Computed values

1. TiPd4Au2 (C2/m): r²SCAN abs(CQ) for Au 86.7 MHz, highest nuclear quadrupole resonance frequency of gold 44.1 MHz
2. FeCo4Ga (C2/m): r²SCAN+SOC orbital moment per Fe atom for M ∥ [−0.04 0 1] 0.053 μ_B, Fe orbital moment for magnetization along the b axis 0.048 μ_B